Calculated properties

Calculations on TaIrB3 (Cmcm, #63) with r2SCAN meta-GGA yield a Ta 5d PDOS per atom integrated over occupied states of 3.9, a mean energy of the filled tantalum 5d states measured from the Fermi level of -4.97 eV, an Ir 5d PDOS per atom integrated over occupied states of 7.7, a mean energy of the filled iridium 5d states measured from the Fermi level of -4.43 eV, a B 2p PDOS per atom integrated over occupied states of 2.5 and a mean energy of the filled boron 2p states measured from the Fermi level of -6.76 eV.
Calculations on Sc2Zn3Sn (Fmmm, #69) with r2SCAN meta-GGA yield a Sc 3d PDOS per atom integrated over occupied states of 2.2, a mean energy of the filled scandium 3d states measured from the Fermi level of -1.71 eV, a Zn 3d PDOS per atom integrated over occupied states of 9.9, a mean energy of the filled zinc 3d states measured from the Fermi level of -7.56 eV, a Sn 5s PDOS per atom integrated over occupied states of 1.5 and a mean energy of the filled tin 5s states measured from the Fermi level of -8.17 eV.
With r2SCAN meta-GGA, we obtain for BaNi5Si3 (Cmcm) a Ba 5p PDOS per atom integrated over occupied states of 5.9, a mean energy of the filled barium 5p states measured from the Fermi level of -12.97 eV, a Ni 3d PDOS per atom integrated over occupied states of 8.9, a mean energy of the filled nickel 3d states measured from the Fermi level of -2.18 eV, a Si 3p PDOS per atom integrated over occupied states of 3.2 and a mean energy of the filled silicon 3p states measured from the Fermi level of -3.67 eV.
With r2SCAN+rVV10, we obtain for BaZn3Sb3 (R-3) a Sb 5p PDOS per atom integrated over occupied states of 4.5 and a mean energy of the filled antimony 5p states measured from the Fermi level of -2.05 eV.
With r2SCAN+rVV10, we obtain for NiAu3Bi8 (R-3) a Bi 6p PDOS per atom integrated over occupied states of 3.2 and a mean energy of the filled bismuth 6p states measured from the Fermi level of -2.95 eV.
Calculations on Mn2AuN (P21/m, #11) with r2SCAN meta-GGA yield a Mn 3d PDOS per atom integrated over occupied states of 5.4, a mean energy of the filled manganese 3d states measured from the Fermi level of -3.40 eV, an Au 5d PDOS per atom integrated over occupied states of 9.7, a mean energy of the filled gold 5d states measured from the Fermi level of -4.75 eV, a N 2p PDOS per atom integrated over occupied states of 4.5 and a mean energy of the filled nitrogen 2p states measured from the Fermi level of -5.28 eV.
With r2SCAN meta-GGA, we obtain for Ag2Au8In3 (C2/m) an Ag 4d PDOS per atom integrated over occupied states of 9.8, a mean energy of the filled silver 4d states measured from the Fermi level of -4.79 eV, an Au 5d PDOS per atom integrated over occupied states of 9.7, a mean energy of the filled gold 5d states measured from the Fermi level of -4.49 eV, an In 5s PDOS per atom integrated over occupied states of 1.4 and a mean energy of the filled indium 5s states measured from the Fermi level of -5.72 eV.
With r2SCAN meta-GGA, we obtain for Sr3OS2 (C2/c, #15) an O 2p PDOS per atom integrated over occupied states of 5.4, an oxygen 2p band centre (filled states only, valence band top at zero) of -1.10 eV, a S 3p PDOS per atom integrated over occupied states of 5.4 and a sulfur 3p band centre (filled states only, valence band top at zero) of -1.20 eV.
Calculations on Zr2Rh3Al (P63/mmc, #194) with r2SCAN meta-GGA yield a Zr 4d PDOS per atom integrated over occupied states of 2.9, a mean energy of the filled zirconium 4d states measured from the Fermi level of -2.63 eV, a Rh 4d PDOS per atom integrated over occupied states of 8.3, a mean energy of the filled rhodium 4d states measured from the Fermi level of -3.09 eV, an Al 3p PDOS per atom integrated over occupied states of 2.2 and a mean energy of the filled aluminum 3p states measured from the Fermi level of -3.62 eV.
With r2SCAN meta-GGA, we obtain for Y6Rh5Ga (Immm, #71) an Y 4d PDOS per atom integrated over occupied states of 2.0, a mean energy of the filled yttrium 4d states measured from the Fermi level of -2.41 eV, a Rh 4d PDOS per atom integrated over occupied states of 8.4, a mean energy of the filled rhodium 4d states measured from the Fermi level of -2.40 eV, a Ga 4s PDOS per atom integrated over occupied states of 1.2 and a mean energy of the filled gallium 4s states measured from the Fermi level of -6.54 eV.
Calculations on C14H26CdN2O14S2 (P-1, #2) with r2SCAN+rVV10 yield a N 2p PDOS per atom integrated over occupied states of 3.4, a nitrogen 2p band centre (filled states only, valence band top at zero) of -3.91 eV, a H 1s PDOS per atom integrated over occupied states of 0.5, a hydrogen 1s band centre (filled states only, valence band top at zero) of -6.53 eV, a Cd 4d PDOS per atom integrated over occupied states of 10 and a cadmium 4d band centre (filled states only, valence band top at zero) of -6.24 eV.
With r2SCAN+U, we obtain for MnAlIrO6 (P-31c, #163) a Mn 3d PDOS per atom integrated over occupied states of 4.8, a mean energy of the filled manganese 3d states measured from the Fermi level of -4.67 eV, an Al 3p PDOS per atom integrated over occupied states of 0.6, a mean energy of the filled aluminum 3p states measured from the Fermi level of -5.55 eV, an Ir 5d PDOS per atom integrated over occupied states of 6.3 and a mean energy of the filled iridium 5d states measured from the Fermi level of -4.57 eV.
Calculations on BaAu4Sb4 (P42/n, #86) with r2SCAN+rVV10 yield a Sb 5p PDOS per atom integrated over occupied states of 3.6 and a mean energy of the filled antimony 5p states measured from the Fermi level of -3.31 eV.
With r2SCAN meta-GGA, we obtain for PdPtBi (C2/m, #12) a Pd 4d PDOS per atom integrated over occupied states of 9.3, a mean energy of the filled palladium 4d states measured from the Fermi level of -2.78 eV, a Pt 5d PDOS per atom integrated over occupied states of 9.1, a mean energy of the filled platinum 5d states measured from the Fermi level of -3.12 eV, a Bi 6s PDOS per atom integrated over occupied states of 1.8 and a mean energy of the filled bismuth 6s states measured from the Fermi level of -11.11 eV.
With r2SCAN meta-GGA, we obtain for V3GaCN (P-3m1, #164) a V 3d PDOS per atom integrated over occupied states of 3.7, a mean energy of the filled vanadium 3d states measured from the Fermi level of -2.91 eV, a Ga 4s PDOS per atom integrated over occupied states of 1.2, a mean energy of the filled gallium 4s states measured from the Fermi level of -6.72 eV, a Ga 4p PDOS per atom integrated over occupied states of 2.3 and a mean energy of the filled gallium 4p states measured from the Fermi level of -3.57 eV.
With r2SCAN meta-GGA, we obtain for PtIn3Ga (C2/m) a Ga 4s PDOS per atom integrated over occupied states of 1.1, a mean energy of the filled gallium 4s states measured from the Fermi level of -6.43 eV, a Ga 4p PDOS per atom integrated over occupied states of 2.0 and a mean energy of the filled gallium 4p states measured from the Fermi level of -3.66 eV.